When Ba10Tb20O39(O2) in Pm is calculated with hybrid DFT (HSE06) (remark: 4f levels left out), the calculated smallest direct gap is 4.58 eV. When niobium selenide (Nb₂Se) in C2/m is calculated with DFT (r2SCAN), the E_f is -0.6 eV atom⁻¹. When Ba3Ag4 in Immm is calculated with r2SCAN+rVV10, harmonic, the lowest optical phonon frequency ω_opt(Γ) in r2SCAN (< 0 if imaginary) is 36 cm-1, the ω_max(Γ) (r2SCAN, no LO-TO splitting) is 136 cm-1, the r2SCAN minimum phonon frequency ω_min over cell-doubling modes (< 0 if imaginary) is 20 cm-1, the phonon ω_min (r2SCAN, negative if imaginary, else 0) is 0 cm-1, the ω_max (r2SCAN) is 141 cm-1 and the average phonon frequency (r2SCAN) is 74 cm-1. We ran DFT (r2SCAN) on tantalum niobium vanadium sulfide (Ta₃Nb₂V₂S₂) in I4/mmm and found that its mean atomic volume is 17 Å³/atom. When Pb2CdS3 in C2/m is calculated with r2SCAN+rVV10, the volumetric mass density is 7.17 g/cc, the E_compound − E_competing phases is 29 meV per atom and the energy of cohesion is 3.47 eV atom⁻¹. When lead hafnium oxide (Pb₃HfO₈) in P2/c is calculated with hybrid DFT (HSE06), the calculated band gap Eg is 1.5 eV. When Ba3SbTe in P3m1 is calculated with r2SCAN+rVV10, the mean atomic volume is 54 Å³/atom. When the (221) surface of B2 YIr in Pm-3m is calculated with DFT (r2SCAN), the electron work function is 3.2 eV. When yttrium technetium silicide (YTcSi₃) in I4mm is calculated with DFT (r2SCAN), the mean atomic volume is 17 Å³/atom. When scandium hafnium nitride (Sc₂HfN) in R-3m is calculated with DFT (r2SCAN), the E_f is -1.0 eV atom⁻¹. When Cu2AuPS4 in I-42m is calculated with HSE06+D3, the calculated band gap Eg is 2.0 eV. When ordered Sr₀.₅Ca₀.₅NiBN in P4/nmm is calculated with r2SCAN+rVV10, the modulus of rigidity (G) is 70 GPa and the tensile modulus is 179 GPa.